Simulation summary

ordered In$_{0.25}$Al$_{0.75}$P in #215, nitrogen incorporated on the phosphorus sublattice, an ordered alloy; DD-RSH-CAM; N–Al nearest-neighbour bond length for charge 0 1.98 Å; displacement of N from the lattice site in charge state 0 0.05 Å